Calculated properties

Q: What does r2SCAN+D3(BJ) give for tetradymite-type Sb2SeTe2 (space group R-3m) (-3% (11-20) biaxial strain)?
A: The strain normal to the (11-20) plane is 1.633 %.

Q: What does HSE06 give for rhombohedral Na4LiI5 (space group R-3m) (+1% (11-20) biaxial strain)?
A: The strain normal to the (11-20) plane is -0.831 %.

Task: estimate the r2SCAN result for In2Al2P3Sb (space group R3m) (-3% biaxial strain in the (11-20) plane).
Answer: strain normal to the (11-20) plane 2.267 %

Q: What does PBEsol give for UPt4B (space group P6/mmm) (+0.5% biaxial strain in the (11-20) plane)?
A: The strain normal to the (11-20) plane is -0.487 %.

Task: estimate the PBEsol result for Fe2Ni (space group P-3m1) (-3% biaxial strain in the (11-20) plane).
Answer: strain normal to the (11-20) plane 1.719 %

Q: What does r2SCAN+rVV10 give for 2H-molybdenum ditelluride (-0.75% (11-20) biaxial strain)?
A: The strain normal to the (11-20) plane is 0.272 %.

Q: What does PBEsol give for trigonal Fe5Ge (space group P-3m1) (-0.5% (11-20) biaxial strain)?
A: The strain normal to the (11-20) plane is 0.361 %.

Q: What does r2SCAN give for hexagonal RhCo7 (space group P-6m2) (-1.2% (11-20) biaxial strain)?
A: The strain normal to the (11-20) plane is 1.344 %.